First-principles data

PBEsol on HSE06 geometries gives Lu on Hf's site next to interstitial Cu in monoclinic HfO2 [P21/c] (charge +1, spin 1/2, about C1 symmetry, nucleus: O with 1 Cu at 1.92 Å and 3 Hf at 2.14 to 2.21 Å, 1.92 Å from the atom with the most spin) an isotropic hyperfine interaction with the oxygen-17 nucleus of -34.5 MHz, an anisotropic ¹⁷O hyperfine coupling constant b (A∥ = a + 2b) of -18.7 MHz, an e²qQ/h for ¹⁷O of -3.57 MHz and a N↑ − N↓ in the atom's Voronoi cell of 0.112 electrons.
r²SCAN gives an O atom (bonded to 3 In and 1 Zn; to 2 In and 2 Zn without the defect; 3.03 Å from the defect) at an O vacancy with one H 4.2 Å away (charge -1; as H on metal; the missing O was bonded to 2 In and 1 Zn; the metals nearest to the vacant site are In at 1.6 Å, In at 1.8 Å, Zn at 2.2 Å, Zn at 2.6 Å and In at 3.4 Å) in InGaZnO4 in a low-density amorphous state at 5.24 g/cm³ (remark: such values missed their lab check; a learned potential made the glass; metals trap two of the electrons, and in HSE06 such forms are almost never as stable as charge +1) an electric quadrupole coupling constant C_Q of the O-17 nucleus of 2.18 MHz and an electric-field-gradient (EFG) asymmetry η of 0.70.